formula, symmetry, experiment, method, result
Mn5Ga2Si (manganese gallium silicide), I4/mmm, -, DFT-r2SCAN, density 7.17 g/cm³; energy above competing phases 48 meV/atom; cohesive energy 3.53 eV/atom; states at Fermi level 0.44 per eV per atom
Sr3CaHg, Cm, -, DFT-r2SCAN, density 3.77 g/cm³; energy above competing phases 5 meV/atom; cohesive energy 1.84 eV/atom; states at Fermi level 0.73 per eV per atom
Na2Mg3F8, C2/m, -, r2SCAN+rVV10, density 2.83 g/cm³; energy above competing phases 49 meV/atom; cohesive energy 4.71 eV/atom
Cs2S2O6, P63mc, "Cs2S2O6 (hexagonal K1_2, P6322): density 3.49 g/cm³", DFT-r2SCAN, density 3.47 g/cm³; energy above competing phases 18 meV/atom; cohesive energy 4.22 eV/atom
monoclinic InNbO4, -, -, DFT-r2SCAN, density 6.22 g/cm³; energy above competing phases -54 meV/atom; cohesive energy 5.85 eV/atom
GeV3O9, P4/ncc, -, r2SCAN+U, density 3.37 g/cm³; energy above competing phases 35 meV/atom
Zr2TiN2 (zirconium titanium nitride), Immm, -, DFT-r2SCAN, density 6.41 g/cm³; energy above competing phases 102 meV/atom; cohesive energy 6.67 eV/atom; states at Fermi level 0.50 per eV per atom
LaBiSe (lanthanum bismuth selenide), P4/nmm, -, DFT-r2SCAN, density 7.92 g/cm³; energy above competing phases 6 meV/atom; cohesive energy 4.56 eV/atom; states at Fermi level 0.05 per eV per atom
ZnSnSb2 (zinc tin antimonide), I-42d, "density 5.752 g/cm³ (chalcopyrite, X-ray)", DFT-r2SCAN, density 5.62 g/cm³; energy above competing phases -38 meV/atom; cohesive energy 2.55 eV/atom
Ba-Hg-Tl compound BaHg2Tl2, P42/mnm, -, r2SCAN+rVV10, density 10.68 g/cm³; energy above competing phases -11 meV/atom; cohesive energy 2.09 eV/atom; states at Fermi level 0.40 per eV per atom
Au2InGaO4 (gold indium gallium oxide), P-3m1, -, DFT-r2SCAN, density 9.99 g/cm³; energy above competing phases 70 meV/atom; cohesive energy 4.13 eV/atom
NiSi3P4, I-42m, -, DFT-r2SCAN, density 3.20 g/cm³; energy above competing phases -14 meV/atom; cohesive energy 4.32 eV/atom
CdAs2 (cadmium arsenide), I4122, density 5.88 g/cm³ (tetragonal), optB86b-vdW, density 5.76 g/cm³; energy above competing phases -13 meV/atom
LaCuGaGe (lanthanum copper gallium germanide), Cmcm, -, DFT-r2SCAN, density 7.16 g/cm³; energy above competing phases 4 meV/atom; cohesive energy 4.32 eV/atom; states at Fermi level 0.41 per eV per atom
Li2MgSi (lithium magnesium silicide), P-43m, -, DFT-r2SCAN, density 1.72 g/cm³; energy above competing phases 7 meV/atom; cohesive energy 2.66 eV/atom
Fe9Al7O24 (iron aluminum oxide), P1, -, r2SCAN+U, density 4.46 g/cm³; energy above competing phases 34 meV/atom
Y3InS6 (yttrium indium sulfide), R3, -, DFT-r2SCAN, density 3.87 g/cm³; energy above competing phases 46 meV/atom; cohesive energy 5.20 eV/atom
AgMg2GaS4, I-42m, -, DFT-r2SCAN, density 3.34 g/cm³; energy above competing phases 10 meV/atom; cohesive energy 3.75 eV/atom
double perovskite Ba2NiWO6, -, -, r2SCAN+U, density 7.70 g/cm³; energy above competing phases -31 meV/atom
beta-GaSe, P63/mmc, density 5.03 g/cm³ (hexagonal), r2SCAN+rVV10, density 5.02 g/cm³; energy above competing phases -90 meV/atom; cohesive energy 3.54 eV/atom
Y-Tl-Sn compound YTlSn, Cmcm, -, r2SCAN+rVV10, density 8.62 g/cm³; energy above competing phases 54 meV/atom; cohesive energy 3.93 eV/atom; states at Fermi level 0.53 per eV per atom
BiZnO2Cl, P21/m, -, r2SCAN+rVV10, density 6.41 g/cm³; energy above competing phases 76 meV/atom; cohesive energy 3.74 eV/atom
Ba4AlSi3 (barium aluminum silicide), Amm2, -, DFT-r2SCAN, density 4.12 g/cm³; energy above competing phases 20 meV/atom; cohesive energy 3.68 eV/atom; states at Fermi level 0.43 per eV per atom
YCo2B2 (yttrium cobalt boride), I4/mmm, -, DFT-r2SCAN, density 6.45 g/cm³; energy above competing phases -48 meV/atom; cohesive energy 5.70 eV/atom; states at Fermi level 0.30 per eV per atom